Within the study of a defect (r2SCAN, against HSE06's band edges), a nitrogen substitutional on sulfur (N_S) in zinc-blende MgS is found to have a defect formation energy for a midgap Fermi level, minimized over the allowed atomic chemical potentials of 1.62 eV.
TlBiO3 (thallium bismuth oxide) in Pna21 was studied in rev-vdW-DF2, where its mean atomic volume equals 15.4 A^3/atom.
Within r²SCAN, the (103) surface of ThRh2Si2 in I4/mmm is found to have an E_vac − EF of 3.94 eV.
the Ta-Cu compound Ta2Cu in P4/nmm was studied in r²SCAN, where its crystallographic density Dx equals 14.75 g/cc, its formation energy with respect to competing phases equals 35 meV/atom, its cohesive energy of the solid equals 6.57 eV per atom and its D(EF) equals 0.58 per eV per atom.
Within r²SCAN, the (010) surface of Y8Si11 in Imm2 is found to have a surface formation energy of 1.09 J m-2.
Ca2HSb in P4/nmm was studied in HSE06 with spin-orbit coupling, where its HSE06 direct–fundamental gap difference including SOC equals 0.86 eV and its Eg(HSE06) − Eg(HSE06+SOC) equals 0.09 eV.
Nowotny–Juza LiPZn was studied in r2SCAN+rVV10, where its magnetic moment equals 0.00 μB per atom.
A neutral Ga vacancy in hexagonal InGaO3 in P63/mmc (Ga-rich) was studied in r²SCAN, where its E_f equals 9.84 eV.
The (001) facet of Pd3Sb (palladium antimonide) in Pmmn was studied in r²SCAN, where its surface formation energy equals 0.90 J m-2.
In5As3Se3 in P31m was studied in r²SCAN, where its magnetic moment equals 0.00 μB per atom.
In3VO7 (indium vanadium oxide) in P21/c was studied in r2SCAN+U, where its incompressibility equals 118 GPa.
Within r²SCAN, the Lu-Ti-Ga compound LuTi2Ga4 in I4/mmm is found to have a crystallographic density Dx of 7.56 g/cc, a formation energy with respect to competing phases of -10 meV/atom, a cohesive energy of the solid of 4.16 eV per atom and a D(EF) of 0.49 per eV per atom.
The (11-20) facet of hcp Zr was studied in r2SCAN+rVV10, where its E_vac − EF equals 3.15 eV. Measurements on Zr (P63/mmc) find a work function of 4.09 eV.
The (102) facet of BCdGaO4 in I-4 was studied in r²SCAN, where its surface formation energy equals 1.26 J m-2.
The (110) facet of inverse spinel In2MgO4 in Imma was studied in r²SCAN (remark: may be polar), where its surface formation energy equals 1.80 J m-2.
Within r2SCAN+U, the (110) facet of CaNiO6Si2 clinopyroxene is found to have a surface formation energy of 1.07 J m-2.